First-principles data

An In atom (bonded to 5 O at 2.11 to 2.23 Å) in amorphous In-Ga-Zn-O (In:Ga:Zn = 10:1:1) (defect-free, quenched sample 1) was studied in HSE06 on r2SCAN geometries (remark: such values missed their lab check, which had only other elements; a learned potential made the glass), where its C_Q(¹¹⁵In) equals 190 MHz.
Within r2SCAN ΔSCF, S on O's site next to S on O's site in wurtzite ZnO (P63mc) (charge +2, atom: S with 1 S at 2.16 Å and 4 Zn at 2.33 to 2.74 Å, part of the defect) (remark: such values missed their lab check, which had only other elements) is found to have an initial-state contribution to the S 2p core-level shift relative to substitutional S on the O site in charge state 0 of 2.75 eV.
Within optB88-vdW//rev-vdW-DF2, the reaction Al(CH3)2I* → Al(CH3)I* + CH3* on Mo(111) (remark: the same calculation in rev-vdW-DF2 missed its lab check) is found to have an E$_{a}$ from the adsorbed reactant of 0.52 eV and a saddle-point energy with respect to the gaseous reactant of -2.87 eV.
Within LAK on r2SCAN geometries, a Ga atom (neighbours O at 1.83, 1.85 and 1.85 Å; H at 1.68 Å; nearest metal In at 3.04 Å; 1.68 Å from the defect) at an O vacancy holding one H (charge +1; as H on metal; the missing O was bonded to 1 In, 1 Ga and 2 Zn; nearest metals Ga at 1.8 Å, Zn at 2.0 Å, Zn at 2.4 Å, In at 2.6 Å and Zn at 3.5 Å) in amorphous In-Ga-Zn oxide (In:Ga:Zn = 2:1:3) (remark: such values missed their lab check; a learned potential made the glass) is found to have a ⁷¹Ga quadrupole coupling constant (C_Q) of -9.4 MHz and an electric field gradient asymmetry parameter of 0.47.
An O atom (bonded to 3 In; 3.70 Å from the defect) at interstitial H (charge -1; as H on metal; nearest metals In at 1.8 Å, In at 2.0 Å, Ga at 2.4 Å, In at 2.9 Å and In at 3.5 Å) in a-In-Ga-O (cation ratio In:Ga = 3:1) was studied in LAK on r2SCAN geometries (remark: such values missed their lab check; a learned potential made the glass; usually not the lowest form at this charge; includes a lasting rearrangement of the glass), where its oxygen-17 quadrupolar coupling C_Q equals 5.60 MHz.
A Ge-on-Ta substitution in B-ditantalum pentoxide (C2/c) was studied in DD-RSH-CAM (remark: this charge state isn't settled), where its nearest-neighbour Ge–O distance, charge state -3 equals 1.89 Å and its Ge dopant offset from the lattice site at q = -3 equals 0.21 Å.
The reaction Si-N + HF → Si-F + H-N of one molecule with one Si-N bond in amorphous SiN:H containing 20 at.% hydrogen (modeled as Si$_{44}$N$_{62}$H$_{26}$) (at one 1.8 Å bond picked as typical, with the attacked Si bonded to 4 N, and the leaving N to 3 Si at angles of 113° and 140° to the bond) was studied in transition-state theory on r2SCAN+rVV10 (remark: not checked against measurements; the glass is a bond-switching model; the attacked bond doesn't fully break; a higher saddle may lie on the way; no tunnelling or back reaction), where its lg A at 25 °C (prefactor A in s⁻¹, incl. ZPVE contribution) equals 12.6, its decadic logarithm of the rate coefficient in s⁻¹ for a molecule in the site neighbouring the bond at 400 °C equals 3.3, its log10 of the reaction rate per bond in s⁻¹ at 400 °C, in equilibrium with the gas at 1 bar equals -2.2, its lg A at 400 °C (prefactor A in s⁻¹, incl. ZPVE contribution) equals 12.5, its decadic logarithm of the rate coefficient in s⁻¹ for a molecule in the site neighbouring the bond at 900 °C equals 7.2 and its log10 of the reaction rate per bond in s⁻¹ at 900 °C, in equilibrium with the gas at 1 bar equals 1.0.
Within PBE0-D3(BJ)//ωB97X-D3(BJ), gaseous IrS2 (name: iridium disulfide) (remark: not checked against measurements) is found to have an ionisation energy (vertical) of 9.01 eV, an adiabatic electron affinity (AEA) of 2.99 eV and a vertical electron detachment energy of the anion of 3.11 eV.
Within rev-vdW-DF2, the band of the Si-P stretch of PH2 bonded to Si (mixed with the motion of the slab's own bonds; one mode per cell) at the reacting site after the step PH3(g) → PH2* + H* (at an adatom and the nearest rest atom (bare Si and bare Si)) on clean Si(111)-2×2 with adatoms (1.5 nm² cell) (remark: the product may have lower forms) is found to have a harm. freq. of 442 cm-1.
Within DFT (PBEsol), wurtzite-structure ZnO with 25% of its cation sites occupied by Ca ((0001) film at -1% biaxial strain, one quasi-random Zn36Ca12O48 cell, single domain) (remark: the same calculation in r2SCAN+rVV10 missed its lab check) is found to have an out-of-plane d$_{33}$,f of a substrate-clamped film of 9.87 pm/V.
The reaction [C5H7O2]* + Ru(C6H6)(chd) → [C5H7O2]Ru(C6H6)* + chd (Ru(C6H6)(chd) = (benzene)(1,3-cyclohexadiene)ruthenium) at a full inhibitor layer of acetylacetone (enol) (bound by Hacac → C5H7O2* + ½ H2; 2.5 per nm²) on Ru(0001) (clean surface) (1.57 nm² cell) was studied in rev-vdW-DF2//r2SCAN+rVV10 (remark: not checked against measurements; from a constrained structure, not a true saddle), where its TS energy relative to separated reactants equals 2.40 eV and its activation barrier from the adsorbed state equals 3.16 eV.
Within LAK on r2SCAN geometries, an O atom (neighbours Ga at 1.85 Å (which has 4 O), Ga at 1.86 Å (4 O), Zn at 1.99 Å (4 O); 2.59 Å from the defect) at an O vacancy (charge +1; the missing O was bonded to 2 In and 2 Zn; nearest metals Zn at 1.9 Å, Zn at 2.0 Å, In at 2.4 Å, In at 2.5 Å and Ga at 3.3 Å) in amorphous In-Ga-Zn-O (In:Ga:Zn = 2:1:1) (remark: not checked against measurements; a learned potential made the glass; it may ionize in a larger cell; this form is never the stable one in HSE06) is found to have a contact hyperfine parameter for O-17 of -31.0 MHz, a smallest-magnitude principal value of the ¹⁷O hyperfine tensor of -26.0 MHz, an intermediate-magnitude ¹⁷O A-tensor principal component of -26.2 MHz and an oxygen-17 principal hyperfine parameter A of largest magnitude of -40.7 MHz.
Within transition-state theory with Eckart tunneling on ωB97M-V//ωB97X-D3(BJ), the addition reaction RuO$_{4}$ + SiH$_{2}$Cl$_{2}$ → RuO$_{3}$(SiH$_{2}$ClO)Cl in the gas phase (remark: not checked against measurements; may be far slower at low pressure) is found to have a common logarithm of the limiting high-pressure reaction probability per collision at 100 °C of -21.2, a common logarithm of the limiting high-pressure reaction probability per collision at 200 °C of -17.7, a common logarithm of the limiting high-pressure reaction probability per collision at 300 °C of -15.3 and a common logarithm of the limiting high-pressure reaction probability per collision at 400 °C of -13.7.
Within hybrid DFT (HSE06), a F-on-O substitution next to a Ge-on-Si substitution in alpha-quartz silicon(IV) oxide (P3$_{2}$21) (charge 0, spin 1/2, about C1 symmetry, nucleus: Si with 4 O at 1.61 to 1.62 Å, 2.98 Å from the atom with the most spin) is found to have a Voronoi spin population of the atom of 0.002 electrons and a d-projected spin magnetization within the atom's PAW sphere of 0.001 electrons.
A Ru-on-Si substitution in tetragonal GeSi$_{3}$ (P$\bar{4}$m2) (an ordered alloy, on the 1c site with 4 Si neighbours at a mean 2.36 Å, with the pure elements as reservoirs) was studied in r2SCAN with HSE06 band edges (remark: not checked against measurements), where its formation energy with the Fermi level at midgap equals 0.81 eV and its stable charge state q at midgap E$_{F}$ equals 0.00 e.
the Σ77 (8-23)[11-2] symmetric tilt grain boundary in CsCl-type IrAl was studied in PBEsol + spin-orbit coupling + Landauer transport (remark: the same calculation in r2SCAN missed its lab check on pure metals' clean boundaries; may not be converged), where its resistance-area product equals 6.43 fΩ m², its R̄ equals 66.7 % and its Landauer conductance per unit area equals 0.1037 ×10¹⁵ S/m².
A Na-on-Al substitution in magnesium aluminium oxide spinel was studied in DD-RSH-CAM (remark: a charge may not be stable), where its PL band width W(300 K) for electron capture by the -1 state equals 0.85 eV.
Within r2SCAN+rVV10, the etch step CH3F(g) → CH3 (on 1 O) + F (on 2 Hf) (CH3F breaking its C-F bond) on bare (001) surface of monoclinic HfO$_{2}$ (1.06 nm² cell) (remark: the surface is metastable, as it has a lower form) is found to have a fluorine-carbon distance in the transition-state geometry, for the bond that breaks of 2.01 Å and a lower bound on the imaginary frequency of the transition state of 523 cm-1.
the reaction ScI3* + H* → ScI2* + HI* on Sc/Si-terminated ScSi(010) (axes c < a < b) was studied in rev-vdW-DF2 (remark: this method missed its lab check; close to its periodic image, so may depend on the cell's size; no saddle, and the path may rise further; the top lies below the separated reactants or products), where its activation energy along the proposed path, from separately adsorbed reactants equals 2.76 eV.
Within HSE06 on r2SCAN geometries, an O atom (bonded to 3 In and 1 Zn; 2.82 Å from the defect) at an O vacancy holding one H (charge +1; as H on metal; the missing O was bonded to 3 In and 1 Zn; nearest metals Zn at 1.9 Å, In at 2.2 Å, In at 2.6 Å, In at 2.7 Å and Zn at 2.7 Å) in amorphous In-Zn oxide (In:Zn = 1:1) (remark: such values missed their lab check; a learned potential made the glass; the sign means little, as η is near 1) is found to have an oxygen-17 quadrupolar coupling C_Q of -3.56 MHz.
The reaction Al(py)* + 3 F* → Al vacancy + AlF3(py)(g) (py = pyridine) at a top Al atom (originally bonded to 3 F and 3 O) on fluorinated α-Al$_{2}$O$_{3}$(0001), θ(F) = 10.2 nm⁻² (in a rebuilt form of the surface, 1.37 nm² cell) was studied in HSE06-D3(BJ)//r2SCAN+rVV10 (remark: not checked against measurements; a state may be metastable; the starting site has a lower form; the surface has many rebuilt forms, and lower ones may exist), where its energy to desorb the etch product equals 5.05 eV.
the gas-phase dissociative electron attachment e⁻ + InMe2(OCH2CF3) → InMe(OCH2CF3)⁻ + CH3 was studied in ωB97M-V//ωB97X-D3(BJ) (remark: not checked against measurements), where its thermochemical threshold at 0 K equals 0.64 eV.
A N antisite on the O site next to a N antisite on the O site in orthorhombic disilicon dinitride oxide (Si$_{2}$N$_{2}$O) (Cmc2$_{1}$) (charge 0) was studied in DFT (r2SCAN), where its average net Bader charge of 2 nitrogen atoms at a distance of 3.2 Å from the defect centre equals -2.30 e, its average net Bader charge of 2 nitrogen atoms at a distance of 3.7 Å from the defect centre equals -2.31 e, its q$_{Bader}$(Si) for one atom 3.7 Å from the defect center equals 3.13 e, its q$_{Bader}$(Si) for one atom 3.8 Å from the defect center equals 3.13 e, its average net Bader charge of 2 nitrogen atoms at a distance of 4.0 Å from the defect centre equals -2.30 e and its average net Bader charge of 2 oxygen atoms at a distance of 5.0 Å from the defect centre equals -1.64 e.
H$_{2}$O$_{2}$(a) → OOH(a) + H(a) on the Cu(111) facet was studied in rev-vdW-DF2 (remark: this method missed its lab check; a lower path, on which other bonds change too, may exist), where its E$_{a}$ from the adsorbed reactant equals 0.85 eV and its saddle-point energy with respect to the gaseous reactant equals 0.46 eV.